Simulation summary

Formula; Space group; Case; Method; Remark; Result; measured
intermetallic SrErIr4; No. 216; -; PET-OMat-S (machine-learned potential); -; formation energy per atom -0.52 eV atom⁻¹; -
calcium hafnium oxide CaHfO3; No. 63; -; MACE-MPA-0 (machine-learned potential); -; formation energy per atom -3.49 eV atom⁻¹; CaHfO3 (Pnma): formation enthalpy = -433 kcal/mol (298 K)
yttrium scandium indium nitride YSc3In2N6; No. 156; +4.5% (10-10) biaxial strain, out-of-plane dimension fixed; HISS; without LO-TO splitting; ω_max(Γ) 629 1/cm; -
AlGa4P3As2; No. 160; -; PET-MAD-S 1.6 (machine-learned potential); -; formation energy per atom -0.52 eV atom⁻¹; -
potassium indium bromide K3In2Br5; No. 139; -; DFT-HSE06; -; lowest ω_opt(Γ) (< 0 if imaginary) 16.17 1/cm; -
intermetallic TiMo; No. 38; -; DFT-HSE06; -; formation energy per atom -0.05 eV atom⁻¹; -
PbZnSSe; P63mc; -; r²SCAN+rVV10; without LO-TO splitting; ω_max(Γ) 261 1/cm; -
titanium silver boride TiAgB; No. 63; (100) plane strained biaxially by -1.2%; TM; -; cell volume per atom 12.2 Å³/atom; -
8H-SiC; No. 186; +3% uniaxial deformation along [0001], cell otherwise fixed; DFT-r2SCAN; -; "average distance from each atom to its closest neighbor 1.895 Å; shortest C–neighbor distance in the first coordination shell 1.894 Å; d_max from C to its first coordination shell 1.940 Å"; -
Ga2In2AsP2Sb; No. 3; (100) plane strained biaxially by -1%; MACE-MPA-0 (machine-learned potential); without LO-TO splitting; ω_max(Γ) 309 1/cm; -
calcium scandium titanium oxide CaSc2TiO6; No. 146; -; MACE-MPA-0 (machine-learned potential); -; formation energy per atom -3.45 eV atom⁻¹; -
ScB3N4; Pm; -; DFT-PBEsol; -; lowest ω_opt(Γ) (< 0 if imaginary) -182.1 1/cm; -